DFT results

Formula & Symmetry & Case & Method & Atomic magnetic moment of molybdenum [μB] \\
\hline
cubic W & Im$\bar{3}$m & Mo impurity on the (110) surface, surface: vicinal (5 4 $\bar{1}$), unreconstructed, step direction: [1$\bar{1}$1], terrace width: 11.6 Å, line density: 1 Mo per 8.2 Å of step, site: terrace center, top layer, substituting W & RPBE on rescaled PBEsol geometries & 0.0 \\